We ran r2SCAN+rVV10 on Cd substituting for Pb in Ba3ScPb2O9 (P-3m1) (1 in 4) and found that its density of electronic states g(E) within roughly 0.4 eV on either side of the Fermi level is 0.684 states/eV per atom. When Re substituting for Co (12-fold site) in Co2Al5 (P63/mmc) (1 in 8) is calculated with PBEsol, the density of electronic states g(E) within roughly 0.4 eV on either side of the Fermi level is 0.389 states/eV per atom. We ran r2SCAN+SOC on YRuIrSi2 (I-4m2) and found that its density of electronic states g(E) within roughly 0.4 eV on either side of the Fermi level is 0.327 states/eV per atom. When neutral V_Ge (site 7 of 13) in ordered Sn0.1875Ge0.8125 (Cm) (48-atom cell) is calculated with PBEsol (remark: doubtful: a label or description may not fit the structure that was computed), the density of electronic states g(E) within roughly 0.4 eV on either side of the Fermi level is 0.185 states/eV per atom. We ran PBEsol on a neutral Ag-on-Mo antisite in Nb3Mo3AgAl (R3) (32-atom cell) and found that its density of electronic states g(E) within roughly 0.4 eV on either side of the Fermi level is 0.911 states/eV per atom. When Ca2Ir3Si (R-3m) is calculated with optB86b-vdW, the density of electronic states g(E) within roughly 0.4 eV on either side of the Fermi level is 0.662 states/eV per atom. When neutral V_Pt (site 2 of 2) in Fe2Pt3 (Fdd2) (30-atom cell) is calculated with EV93, the density of electronic states g(E) within roughly 0.4 eV on either side of the Fermi level is 0.792 states/eV per atom, the spin polarization near EF is -54.79 %, the total spin magnetic moment of the cell is 43.96 μ_B and the maximum site-projected spin moment is 3.178 μ_B. When Sc6Ag5Bi (C2/m) is calculated with HSEsol, the density of electronic states g(E) within roughly 0.4 eV on either side of the Fermi level is 0.577 states/eV per atom.